{"formula": "H₂_ads → 2 H_ads on Mo(110) (N(CH₃)₂ precoverage = 4.5 nm⁻²)", "case": "1.12 nm² surface supercell", "xc": "harmonic transition-state theory on rev-vdW-DF2", "remark": "this method missed its lab check on clean surfaces' barriers; it may split as it lands; the layer rearranges into a higher form than its reference, and a lower one may exist; no saddle, as the path falls straight to the products", "lg(k_fwd/s⁻¹) at 200 °C": 10.5, "lg(k_fwd/s⁻¹) at 300 °C": 10.4, "lg(k_fwd/s⁻¹) at 400 °C": 10.3}
{"formula": "the reaction Ru(CH2)* → Ru* + CH2* on Ru(0001)", "xc": "harmonic transition-state theory on rev-vdW-DF2", "remark": "this method missed its lab check on barriers", "lg(k_fwd/s⁻¹) at 200 °C": 11.4, "lg(k_fwd/s⁻¹) at 300 °C": 11.7, "lg(k_fwd/s⁻¹) at 400 °C": 11.8, "base-10 logarithm of the per-site reverse rate constant in s⁻¹ at 300 °C and unit coverages": 9.5}
{"formula": "surface reaction CH₂NH₂* → CHNH₂* + H* on the Si-terminated PtSi(011) surface (axes b < a < c)", "xc": "harmonic transition-state theory on optB88-vdW//rev-vdW-DF2", "remark": "the same calculation in rev-vdW-DF2 missed its lab check on barriers", "lg(k_fwd/s⁻¹) at 200 °C": 3.6, "lg(k_fwd/s⁻¹) at 300 °C": 5.4, "lg(k_fwd/s⁻¹) at 400 °C": 6.7, "base-10 logarithm of the per-site reverse rate constant in s⁻¹ at 300 °C and unit coverages": 4.5}
{"formula": "Sc(C₂H₅)Cl₂* → Sc(C₂H₄)Cl₂* + H* on Al/Sc-terminated Al₃Sc(111)", "xc": "harmonic transition-state theory on r2SCAN+rVV10//rev-vdW-DF2", "remark": "the same calculation in rev-vdW-DF2 missed its lab check on barriers; the barrier may be too low, as DFT didn't follow the whole path", "lg(k_fwd/s⁻¹) at 200 °C": 5.5, "lg(k_fwd/s⁻¹) at 300 °C": 6.8, "lg(k_fwd/s⁻¹) at 400 °C": 7.8, "base-10 logarithm of the per-site reverse rate constant in s⁻¹ at 300 °C and unit coverages": 8.0}